Calculated properties

When Ba2Au2Ag2SnGe3 in C2 is calculated with PBEsol (remark: doubtful: the cell and its end members may not have kept one structure), the energy of mixing from BaAuAgGe2 and BaAuAgSn2 in the I-4m2 structure is -4.969 meV/atom. We ran HSE06 on BaAuAgSnGe in C2 (remark: doubtful: the cell and its end members may not have kept one structure) and found that its energy of mixing from BaAuAgGe2 and BaAuAgSn2 in the I-4m2 structure is 8.174 meV/atom. When Ba2Au2Ag2Sn3Ge in C2 is calculated with PBEsol (remark: doubtful: the cell and its end members may not have kept one structure), the energy of mixing from BaAuAgGe2 and BaAuAgSn2 in the I-4m2 structure is -9.335 meV/atom.